Simulation summary

rev-vdW-DF2 gives CH2CHCH2O on the (111) surface of copper a d_min(O–Cu), adsorbate O to surface Cu of 2.01 Å, a longest C-H bond length in the adsorbate of 1.10 Å, a max. C-C bond length (adsorbate) of 1.50 Å and a C-O bond length of the adsorbed species of 1.44 Å.
r²SCAN-D4//ωB97X-D3(BJ) gives gaseous BiPh3 (name: triphenylbismuth) (remark: not checked against measurements) a vertical ionization energy of 7.64 eV and an AIE of 7.39 eV.